Calculated properties

GeAsSe(001) (Pnna)/HfO2(001) (P4_2/nmc) interface; r2SCAN+rVV10; interface separation energy 0.462 J/m²; shortest nearest-neighbour distance across the interface 3.04 Å; interface dipole Δ -0.885 eV
Mg3Sb2(10-11) (P-3m1)/BAs(110) (F-43m) interface; r2SCAN+rVV10; interface separation energy 0.598 J/m²; shortest nearest-neighbour distance across the interface 2.24 Å; interface dipole Δ -1.56 eV
NdZn(110) (Pm-3m)/TiC(100) (Fm-3m) interface, coincidence cell 2; r2SCAN+rVV10; interface separation energy 2.15 J/m²; shortest nearest-neighbour distance across the interface 1.98 Å; CPD -1.28 eV
Bi2S3(100) (Pnma)/CdTe(110) (F-43m) interface; r2SCAN+rVV10; interface separation energy 0.218 J/m²; shortest nearest-neighbour distance across the interface 2.71 Å; interface dipole Δ -0.162 eV
BaTiSi3O9(11-20) (P-6c2)/SiS2(100) (Ibam) interface; r2SCAN+rVV10; interface separation energy 0.336 J/m²; shortest nearest-neighbour distance across the interface 2.94 Å; interface dipole Δ 1.15 eV
NdTe(100) (Fm-3m)/TbTe(100) (Fm-3m) interface; r2SCAN+rVV10; interface separation energy 0.874 J/m²; shortest nearest-neighbour distance across the interface 3.17 Å; CPD 0.153 eV
F-43m BeTe(110) on Fm-3m CaO(100); r2SCAN+rVV10; interface separation energy 0.555 J/m²; shortest nearest-neighbour distance across the interface 1.50 Å; interface dipole Δ 2.12 eV
PrAlO3(10-11) (R-3c)/La2Si2O7(001) (P2_1/c) interface; r2SCAN+rVV10; interface separation energy 2.22 J/m²; shortest nearest-neighbour distance across the interface 1.88 Å
Fm-3m LiCl(100) on I41/a CaWO4(001); r2SCAN+rVV10; interface separation energy 0.772 J/m²; shortest nearest-neighbour distance across the interface 1.96 Å; interface dipole Δ -0.105 eV
CaS(100) (Fm-3m)/CaAgP(10-10) (P-62m) interface; r2SCAN+rVV10; interface separation energy 0.947 J/m²; shortest nearest-neighbour distance across the interface 2.78 Å; interface dipole Δ -1.08 eV
Fm-3m Cu(111) on Pnma SnS(100); r2SCAN+rVV10 (remark: this method failed a lab check: work of separation); interface separation energy 1.10 J/m²
P-3m1 CaZn2As2(10-11) on P63mc ZnO(10-10); r2SCAN+rVV10; interface separation energy 1.13 J/m²; shortest nearest-neighbour distance across the interface 2.00 Å; interface dipole Δ -0.442 eV